Simulation summary

crystal, space group, functional, remark, energy of formation [eV/atom]
PdNi2AgIn2, Cmmm, AM05, -, -0.05
Sc3SeTe2, Immm, AM05, -, -1.29
LaRu2RhB2, Cmmm, BLYP, -, -0.47
Ba8Zn3Cd, C2/m, PET-MAD-S 1.6 (machine-learned potential), -, -0.17
CaMgLaGa, F-43m, PET-OMat-S (machine-learned potential), -, -0.31
Mn3MoS8, R-3m, HSE06 hybrid DFT, doubtful: it includes the strain energy of another functional's geometry, -0.54
Nb2CSi, Pmm2, rMS-RPBEl, -, -0.16
Ba2GaAl, R3m, HSE06+D3(BJ), -, -0.33
Cu6Zn2N, P4/mmm, r2SCAN meta-GGA, -, 0.11
ZrPtSi2, R-3m, MS2, -, -0.63
CdP2O6, P-31m, DFT (PBEsol), -, -1.94
InGa2Al3N6, P3m1, HSE06 hybrid DFT, -, -0.86
ZnIn6SnN8, P-42m, DFT (PBEsol), -, 0.03
Ag2CdGeTe2Se2, C2, AM05, doubtful: it includes the strain energy of another functional's geometry, -0.20
YSc3Pd4, P4/mmm, DFT (PBEsol), -, -0.87
RbAlBr6, P1, r2SCAN+D3(BJ)-ATM, doubtful: it includes the strain energy of another functional's geometry, -1.38
ZrMoN2, Pmmn, DFT (PBEsol), -, -1.12
Co3Rh, Pm-3m, PET-OMat-S (machine-learned potential), -, 0.05
Cd2AsBr, I-42d, r2SCAN+D3(BJ), doubtful: it includes the strain energy of another functional's geometry, -0.51
Cs2InSb, Amm2, r2SCAN meta-GGA, -, -0.48
Pt2NiAl, P4/mmm, RPA@r2SCAN, -, -0.69
TaNb2, Cmmm, PET-OMat-S (machine-learned potential), -, 0.00
ScBi3S6, R-3, DFT (PBEsol), -, -0.75
In7As6Sb, R3m, r2SCAN+D3(BJ)-ATM, doubtful: it includes the strain energy of another functional's geometry, -0.34
TiVS2Te2, P-6m2, SCAN, doubtful: it includes the strain energy of another functional's geometry, -0.84
Rb2PdAsP, P2_1/m, r2SCAN meta-GGA, -, -0.63
CdSnO3, R3c, WC, -, -1.42
MgLa2HfO6, R3, RPA@r2SCAN, doubtful: it includes the strain energy of another functional's geometry, -3.60
WPt2Ni2, C2/m, DFT (PBEsol), -, -0.25
W5Nb3, Pm, TPSS, doubtful: it includes the strain energy of another functional's geometry, 0.15
Al2BiSbO8, Cmmm, r2SCAN+rVV10, -, -2.20
Cs2ThCl4I2, C2/m, SevenNet-0+D3(BJ) (machine-learned potential), -, -2.15